Relaxed structures from a DFT study of one Nb atom on free-standing monolayer h-BN with a Stone-Wales defect

They can include metastable forms and reference structures, such as a clean host or a free molecule. Learned potentials proposed many of the starting structures, and made any amorphous part.

A slab (B36N36Nb, net moment 3 μB), relaxed in r2SCAN+rVV10:
73
Lattice="14.9964 0 0 -7.4982 12.9873 0 0 0 14" pbc="T T F"
B 4.361 4.705 5.826
N 4.35 6.144 5.784
B 3.093 6.864 5.819
B 5.602 6.856 5.825
N 3.111 3.992 5.877
N 5.61 3.979 5.868
B 1.857 4.718 5.935
B 6.862 4.697 5.889
N 6.856 6.142 5.871
N 1.844 6.155 5.865
B 0.589 6.874 5.941
N 3.081 8.302 5.852
N 5.591 8.297 5.87
B 1.831 9.03 5.927
B 4.329 9.007 5.912
N 6.859 1.816 6.019
B 5.614 2.54 5.991
B 8.114 2.534 6.009
N 8.111 3.976 5.961
B 9.362 4.695 6.012
N 9.353 6.141 6.023
N -0.659 6.159 6.007
B 8.104 6.86 5.993
N 0.58 8.317 5.957
N 4.311 10.437 6.037
N 1.825 10.471 5.983
B 0.578 11.197 6.047
B 3.075 11.186 6.041
B 6.846 0.375 6.081
B 9.347 0.367 6.079
N 4.366 1.827 6.125
N 9.363 1.81 6.068
B 10.623 2.525 6.107
B 3.132 2.571 6.086
N -1.887 3.979 6.133
N 0.615 4.015 6.078
N 10.611 3.971 6.072
B -0.649 4.715 6.069
B 11.859 4.698 6.093
N -3.151 6.148 6.075
B -1.91 6.88 6.062
B 10.597 6.87 6.085
N -1.921 8.327 6.106
N 8.093 8.301 6.121
B -0.669 9.04 6.059
B 6.831 8.993 6.083
N -0.677 10.482 6.101
N 0.593 12.638 6.06
N 3.092 12.626 6.119
Nb 7.502 12.89 6.073
B 11.851 0.355 6.212
N 11.874 1.799 6.186
B 13.138 2.521 6.205
N -4.41 8.317 6.177
B -3.17 9.051 6.219
B -1.925 11.205 6.222
N -1.906 12.647 6.187
B 4.36 0.39 6.319
N -0.595 1.851 6.276
B 0.62 2.594 6.281
B 9.34 9.03 6.295
N -3.187 10.5 6.348
B 5.535 11.133 6.259
N 5.558 12.562 6.295
N 1.903 1.885 6.389
N 6.798 10.409 6.392
N -5.678 10.445 6.643
B -4.431 11.22 6.613
N -4.367 12.693 6.707
B 2.073 0.642 7.132
B 7.967 10.87 7.148
N 1.052 0.284 8.044
B -6.92 12.041 8.217

A slab (B36N36Nb, net moment 1 μB), relaxed in r2SCAN+rVV10:
73
Lattice="14.9964 0 0 -7.4982 12.9873 0 0 0 14" pbc="T T F"
Nb 1.856 1.792 5.764
B 1.856 0.332 8.133
N 1.856 1.794 8.106
B 0.59 2.525 8.133
B 3.123 2.525 8.131
B 4.36 0.348 8.2
B 14.349 0.348 8.202
B 6.857 0.351 8.225
B 9.355 0.351 8.232
B 11.852 0.351 8.227
N -0.649 1.792 8.195
N 4.362 1.792 8.192
N 6.857 1.794 8.222
N 9.355 1.794 8.229
N 11.852 1.794 8.225
B 5.61 2.516 8.208
B 8.106 2.516 8.225
B 10.603 2.516 8.226
B 13.099 2.516 8.211
N -1.894 3.959 8.211
N 0.605 3.965 8.193
N 3.108 3.965 8.191
N 5.607 3.959 8.209
N 8.105 3.959 8.222
N 10.604 3.959 8.224
B -0.646 4.684 8.209
B 1.856 4.685 8.199
B 4.359 4.684 8.207
B 6.856 4.681 8.218
B 9.355 4.68 8.223
B 11.853 4.681 8.219
N -3.143 6.123 8.223
N -0.644 6.125 8.223
N 1.856 6.125 8.221
N 4.357 6.125 8.222
N 6.856 6.123 8.222
N 9.355 6.123 8.223
B -1.894 6.845 8.226
B 0.606 6.846 8.225
B 3.107 6.846 8.225
B 5.606 6.845 8.225
B 8.105 6.844 8.223
B 10.604 6.844 8.224
N -4.392 8.287 8.224
N -1.893 8.288 8.23
N 0.607 8.288 8.232
N 3.106 8.288 8.232
N 5.605 8.288 8.229
N 8.105 8.287 8.223
B -3.142 9.008 8.226
B -0.643 9.009 8.232
B 1.856 9.01 8.233
B 4.356 9.009 8.232
B 6.855 9.008 8.226
B 9.355 9.008 8.219
N -5.642 10.451 8.212
N -3.141 10.45 8.224
N -0.643 10.452 8.233
N 1.856 10.452 8.236
N 4.355 10.452 8.233
N 6.854 10.45 8.225
B -4.391 11.169 8.21
B -1.892 11.172 8.226
B 0.607 11.173 8.234
B 3.106 11.174 8.234
B 5.605 11.172 8.227
B 8.103 11.169 8.211
N -6.896 12.612 8.196
N -4.388 12.612 8.194
N -1.891 12.616 8.222
N 0.607 12.616 8.232
N 3.106 12.616 8.233
N 5.604 12.616 8.224

A slab (B36N36Nb, net moment 1 μB), relaxed in r2SCAN+rVV10:
73
Lattice="14.9964 0 0 -7.4982 12.9873 0 0 0 14" pbc="T T F"
Nb 13.917 0.513 5.609
N -6.88 12.824 6.528
N -0.68 2.123 6.725
B 1.868 0.426 7.001
N 1.872 1.885 7.066
B 0.612 2.652 7.066
B 13.13 2.649 7.308
B 3.11 2.56 7.385
B 4.327 0.367 7.521
N 4.354 1.814 7.476
N 11.941 1.8 7.5
N 0.621 4.035 7.501
N -4.454 12.645 7.455
B 12.002 0.33 7.6
B 5.614 2.518 7.624
N 3.114 3.987 7.599
B 6.869 0.36 7.662
B 9.42 0.351 7.687
N 6.877 1.801 7.654
N 9.407 1.794 7.68
B 8.139 2.511 7.719
B 10.664 2.512 7.661
N -1.886 4.039 7.669
B -0.63 4.747 7.67
B 1.867 4.721 7.662
N 5.778 12.495 7.654
B 7.387 12.5 7.67
N -1.905 12.642 7.652
N 0.642 12.633 7.705
N 3.203 12.62 7.711
N 5.617 3.957 7.75
N 8.129 3.951 7.826
N 10.636 3.961 7.784
B 4.362 4.679 7.773
B 11.864 4.724 7.827
N -0.653 10.489 7.827
B -4.46 11.227 7.835
B -1.917 11.205 7.772
B 0.614 11.195 7.792
B 6.871 4.665 7.88
B 9.379 4.673 7.888
N 1.857 6.149 7.86
N -0.641 6.176 7.854
B -1.896 6.891 7.936
B 0.61 6.883 7.887
N 0.603 8.325 7.929
B -0.651 9.049 7.907
B 1.859 9.03 7.944
N -3.186 10.503 7.872
N 1.869 10.475 7.868
B 3.133 11.178 7.856
N 4.353 6.109 7.95
N 9.369 6.115 8.037
N -3.143 6.162 7.958
B 3.107 6.846 7.955
B 10.602 6.87 8.041
N -1.907 8.336 7.962
N 3.098 8.286 8.022
B -3.165 9.057 7.99
N 4.352 10.422 8.019
B 5.61 11.088 8.046
N 6.864 6.099 8.052
B 5.602 6.806 8.075
B 8.116 6.822 8.133
N -4.405 8.318 8.095
B 4.349 8.979 8.1
N 5.587 8.236 8.196
B 9.341 9.032 8.214
N -5.678 10.493 8.202
N 8.109 8.26 8.282
B 6.836 8.928 8.316
B 8.021 11.124 8.336
N 6.808 10.352 8.391

A slab (B36N36Nb, net moment 5 μB), relaxed in r2SCAN+rVV10:
73
Lattice="14.9964 0 0 -7.4982 12.9873 0 0 0 14" pbc="T T F"
Nb 6.966 11.748 5.959
N 1.977 1.973 6.557
B 0.741 2.7 6.605
N 0.671 4.106 6.598
B 3.222 2.631 6.68
N 3.19 4.062 6.685
B 1.929 4.79 6.694
N -0.379 1.863 6.845
B -0.599 4.741 6.847
B 1.777 0.623 6.919
N 4.405 1.844 6.902
B 4.43 4.73 6.925
N 1.887 6.203 6.898
N 0.248 0.535 7.035
B 5.671 2.537 7.023
N -1.791 3.926 7.013
N 5.671 3.98 7.017
N -0.632 6.18 6.968
B 0.617 6.902 7.006
B 4.295 0.409 7.085
B 13.27 2.444 7.098
N 4.391 6.148 7.107
B -1.885 6.89 7.137
B 3.132 6.876 7.113
N 6.912 1.808 7.179
N 8.181 3.945 7.241
B 6.924 4.674 7.188
B 11.942 4.659 7.166
N -3.103 6.123 7.204
N -1.918 8.339 7.23
N 0.591 8.331 7.192
B -0.668 9.056 7.246
N -4.542 12.727 7.159
N -1.937 12.669 7.229
B 6.858 0.37 7.259
B 8.187 2.503 7.253
B 10.734 2.471 7.329
N 10.703 3.922 7.261
B 9.439 4.654 7.29
N 6.9 6.109 7.316
B 5.635 6.818 7.327
B 10.638 6.855 7.335
B -3.177 9.069 7.338
N -3.22 10.529 7.34
N -0.683 10.499 7.318
B -1.948 11.226 7.293
B 9.413 0.338 7.448
N 12.021 1.73 7.376
N 9.45 1.778 7.354
N 9.409 6.102 7.361
B 8.152 6.818 7.432
N -4.402 8.314 7.417
N 3.092 8.286 7.36
B 1.842 9.027 7.354
B 0.585 11.196 7.401
B -4.505 11.262 7.412
N 0.623 12.636 7.388
N 1.83 10.462 7.494
N 5.591 8.23 7.554
N 8.12 8.251 7.6
B 4.33 8.955 7.593
B 9.34 9.042 7.585
N 3.173 12.598 7.618
B 11.983 0.291 7.652
B 6.843 8.903 7.665
N -5.707 10.504 7.707
B 3.087 11.152 7.662
N 6.79 10.317 7.848
N 4.286 10.369 7.817
B 5.528 11.039 7.921
B 7.981 11.161 8.019
N 5.688 12.475 7.954
B 7.211 12.619 8.041

A slab (B36N36Nb, net moment 3 μB), relaxed in r2SCAN+rVV10:
73
Lattice="14.9964 0 0 -7.4982 12.9873 0 0 0 14" pbc="T T F"
B -7.157 12.463 5.215
N 8.114 11.557 6.109
Nb 14.749 0.336 7.158
B 8.115 10.922 7.414
N 6.83 10.385 7.913
N 5.568 12.573 7.856
N -5.635 10.439 8.015
B 5.595 11.131 8.019
B 11.869 0.373 8.149
B 1.839 0.44 8.237
N -0.604 1.972 8.241
B -4.427 11.2 8.208
N 11.886 1.825 8.29
B 6.848 8.999 8.281
B 9.356 9.026 8.306
N 4.355 10.462 8.327
N 3.117 12.649 8.308
N -4.439 12.664 8.283
B 4.331 0.391 8.424
B 9.363 0.384 8.406
N 9.371 1.826 8.441
N 1.869 1.874 8.437
B 10.628 2.543 8.433
B 13.121 2.597 8.386
N 8.108 8.296 8.358
N -3.168 10.5 8.405
B 3.112 11.203 8.378
N -1.912 12.661 8.447
B 6.849 0.388 8.477
N 4.355 1.834 8.522
N 6.861 1.829 8.52
B 8.117 2.546 8.517
B 0.624 2.639 8.494
N 10.618 3.987 8.55
B 8.111 6.867 8.524
N -4.396 8.325 8.511
N 5.605 8.307 8.516
B 4.358 9.032 8.5
B -3.154 9.057 8.508
N -0.655 10.502 8.537
N 1.858 10.496 8.511
B -1.913 11.217 8.464
B 0.603 11.216 8.502
N 0.606 12.657 8.459
B 3.126 2.579 8.56
B 5.612 2.551 8.569
N -1.892 4.024 8.615
N 5.613 3.991 8.643
N 8.115 3.986 8.573
B 6.865 4.709 8.617
B 9.366 4.707 8.575
B 11.855 4.731 8.617
N 6.862 6.149 8.607
N 9.362 6.149 8.581
B 5.613 6.874 8.628
B 10.603 6.885 8.592
N -1.902 8.344 8.623
N 3.108 8.332 8.645
B -0.65 9.062 8.616
B 1.858 9.057 8.617
N 0.623 4.048 8.721
N 3.117 4.013 8.698
B -0.643 4.749 8.707
B 4.369 4.724 8.699
N -3.144 6.172 8.662
N 4.363 6.164 8.72
B -1.899 6.902 8.685
B 3.116 6.895 8.728
N 0.604 8.345 8.685
B 1.874 4.751 8.753
N -0.645 6.187 8.751
N 1.864 6.186 8.785
B 0.608 6.905 8.751
